According to DD-r²SCANH with spin-orbit coupling, Rb2Cu2TiS4 (P42/mcm) (r²SCAN-relaxed geometry) has a computed min. direct gap of 3.57 eV.

In the lab, NiCl2 (R-3m) shows a formation enthalpy of -305.3 kJ/mol (298 K). According to vdW-DF-cx, CdCl2-type NiCl2 has a heat of formation of -0.75 eV per atom.